Computed values

crystal & case & functional & Eckart tunneling factor at the highest transition state (100 °C) & Eckart tunneling factor at the highest transition state (200 °C) & Eckart tunneling factor at the highest transition state (300 °C) & Eckart tunneling factor at the highest transition state (400 °C) \\
\hline
gas-phase ligand exchange Ir(acac)(cod) + AlCl3 → Ir(cod)Cl + Al(acac)Cl2 & acac: acetylacetonate, cod: 1,5-cyclooctadiene & ωB97M-V//ωB97X-D3(BJ) & 1 & 1 & 1 & 1 \\
oxidative addition RhH(PF$_{3}$)$_{3}$(g) + HCl(g) → RhH$_{2}$Cl(PF$_{3}$)$_{3}$(g) & - & ωB97M-V//ωB97X-D3(BJ) & 1.5 & 1.3 & 1.2 & 1.1 \\